The etch step (*O)2Si(OH)2 + H2O(g) → (*O)Si(OH)3 + *OH (H2O breaking the Si-O back bond, with a neighbouring group of the surface as the proton's relay; once the site has reacted with 1 H2O) on OH-terminated amorphous SiO2 (4.1 OH nm⁻²) (Si center with Si-O distances of 1.61, 1.63, 1.63 and 1.63 Å before reaction, 1.63 Å bond cleaved, 1.45 nm² simulation cell) was studied in r²SCAN+rVV10 (remark: one patch of a glass that a learned potential made; one site of one small amorphous model; the surface is metastable, as it has a lower form; charges from the smooth valence density), where its net Bader charge on the atoms originating from the gas at the transition state equals -0.07 e and its total Bader charge of the gas-derived atoms in the adsorbed product state equals -0.11 e.